Task: estimate the HSE result for a Nb substitutional on Hf adjacent to F at an interstitial site in monoclinic HfO2 (P21/c) (remark: Nb_Hf–F_i can rearrange into a lower defect; F_i can rearrange into a lower defect).
Answer: pairing energy ((Nb_Hf-F_i)[0] formed from Nb_Hf[+] + F_i[−], > 0 is attractive) 0.31 eV, pairing energy ((Nb_Hf-F_i)[−] formed from Nb_Hf[0] + F_i[−], > 0 is attractive) 0.12 eV and pairing energy ((Nb_Hf-F_i)[2−] formed from Nb_Hf[−] + F_i[−], > 0 is attractive) -0.02 eV

Task: estimate the PBE0 result for Nb on Zr's site next to Si on Zr's site in monoclinic ZrO2 (P21/c) (remark: some electrons of Nb_Zr–Si_Zr(-2) may be the host's own).
Answer: pairing energy ((Nb_Zr-Si_Zr)[2−] formed from Nb_Zr[−] + Si_Zr[−], > 0 is attractive) 0.02 eV

Task: estimate the PBE0 result for C on Al's site next to F on O's site in alpha-Al2O3 (R-3c) (remark: C_Al–F_O(-4) can rearrange into a lower defect; C_Al–F_O(-4) has rearranged away from the named sites; C_Al–F_O(-4) may not be converged; C_Al–F_O can rearrange into a lower defect; the host may rearrange around C_Al(-3)).
Answer: pairing energy ((C_Al-F_O)[4−] formed from C_Al[3−] + F_O[−], > 0 is attractive) 5.59 eV

Task: estimate the PBE0 result for a C substitutional on O adjacent to a C substitutional on O in α-quartz SiO2 (P3221) (remark: C_O–C_O(-4) may not be converged).
Answer: pairing energy ((C_O-C_O)[4−] formed from C_O[2−] + C_O[2−], > 0 is attractive) -2.33 eV

Task: estimate the PBE0 result for an Al substitutional on Hf adjacent to a W substitutional on Hf in monoclinic HfZrO4 (Pc) (modeled as an ordered alloy) (remark: some electrons of Al_Hf–W_Hf(-4) may be the host's own; Al_Hf–W_Hf(-4) may not be converged; some electrons of W_Hf(-3) may be the host's own).
Answer: pairing energy ((Al_Hf-W_Hf)[4−] formed from Al_Hf[−] + W_Hf[3−], > 0 is attractive) -0.18 eV

Task: estimate the HSE result for a Li substitutional on Ga adjacent to a Li substitutional on Ga in monoclinic Ga2O3 (remark: Li_Ga–Li_Ga(-4) may not be converged).
Answer: pairing energy ((Li_Ga-Li_Ga)[4−] formed from Li_Ga[2−] + Li_Ga[2−], > 0 is attractive) -1.49 eV